First-principles data

| formula | case | theory | remark | O 1s chemical shift in binding energy, referenced to the average of all O sites in the defect-free film [eV] |
|---|---|---|---|---|
| melt-quenched amorphous InGaZnO4 (quench rate 270 K/ps) | O atom (of a hydroxyl; neighbours Zn at 2.07 Å (which has 4 O), In at 2.17 Å (6 O), In at 2.29 Å (6 O); H at 0.991 Å; 0.99 Å from the defect) at interstitial H (charge -1; as a hydroxyl; nearest metals In at 2.5 Å, In at 2.5 Å, In at 2.8 Å, Zn at 2.8 Å and In at 3.0 Å) | HSE06 ΔSCF on r2SCAN geometries | a learned potential made the glass; metals trap two of the electrons, and in HSE06 such forms are almost never as stable as charge +1; without the cell's charged background, about 0.2 eV higher per unit of positive charge | 1.22 |